{"formula": "Ge4Se", "sg": "Immm", "case": "temperature: 300", "xc": "Boltzmann equation in r2SCAN", "mean relative phonon linewidth at room temperature (r2SCAN) [%]": 0.6, "off-diagonal fraction κ_OD/κ_L at room temperature (BTE, r2SCAN) [%]": 1.50}
{"formula": "TlGeTaO5", "sg": "Pna21", "case": "temperature: 300", "xc": "Boltzmann equation in r2SCAN", "mean relative phonon linewidth at room temperature (r2SCAN) [%]": 3.8, "off-diagonal fraction κ_OD/κ_L at room temperature (BTE, r2SCAN) [%]": 62.20}
{"formula": "BBe2Cu5S10Si2", "sg": "I-4", "case": "temperature: 300", "xc": "Boltzmann equation in r2SCAN", "mean relative phonon linewidth at room temperature (r2SCAN) [%]": 2.2}
{"formula": "Bi2O7Ti2", "sg": "Ima2", "xc": "Boltzmann equation in r2SCAN", "mean relative phonon linewidth at room temperature (r2SCAN) [%]": 8.5}
{"formula": "Cd3Cu9PbS13Sb3", "sg": "R3", "case": "temperature: 300", "xc": "Boltzmann equation in r2SCAN", "mean relative phonon linewidth at room temperature (r2SCAN) [%]": 37.1}
{"formula": "Sc2W3O12", "sg": "P213", "case": "temperature: 300", "xc": "Boltzmann equation in r2SCAN", "mean relative phonon linewidth at room temperature (r2SCAN) [%]": 10.6}
{"formula": "BaGeO3", "sg": "P6_3cm", "case": "temperature: 300", "xc": "Boltzmann equation in r2SCAN", "mean relative phonon linewidth at room temperature (r2SCAN) [%]": 2.5, "off-diagonal fraction κ_OD/κ_L at room temperature (BTE, r2SCAN) [%]": 7.24}
{"formula": "Hf3Nd3O14PbSb", "sg": "P3_121", "case": "temperature: 300", "xc": "Boltzmann equation in r2SCAN", "mean relative phonon linewidth at room temperature (r2SCAN) [%]": 5.9, "off-diagonal fraction κ_OD/κ_L at room temperature (BTE, r2SCAN) [%]": 69.00}
{"formula": "GaKO2", "sg": "Pbca", "case": "temperature: 300", "xc": "Boltzmann equation in r2SCAN", "mean relative phonon linewidth at room temperature (r2SCAN) [%]": 6.5}
{"formula": "Ag5CrGa5Mn4Te15", "sg": "Cm", "case": "temperature: 300", "xc": "Boltzmann equation in r2SCAN", "mean relative phonon linewidth at room temperature (r2SCAN) [%]": 3.0}
{"formula": "Ag4Hf3S8", "sg": "P2_13", "case": "temperature: 300", "xc": "Boltzmann equation in r2SCAN", "mean relative phonon linewidth at room temperature (r2SCAN) [%]": 14.9}
{"formula": "F2V", "sg": "Pbca", "case": "temperature: 300", "xc": "Boltzmann equation in r2SCAN", "mean relative phonon linewidth at room temperature (r2SCAN) [%]": 1.2, "off-diagonal fraction κ_OD/κ_L at room temperature (BTE, r2SCAN) [%]": 5.96}